When a (100) slab of barium iron sulfide BaFe₂S₄ (space group I4/m, tetragonal) (slab thickness = 7.3 Å) is calculated with r²SCAN (remark: doubtful: it includes the strain energy of another functional's geometry), the γ_surf is 0.24 J m⁻².